{"formula": "Mg3ZnO4", "sg": "Pm-3m", "xc": "PBEsol", "energy of mixing from ZnO and MgO in the Fm-3m structure [meV/atom]": -5.593}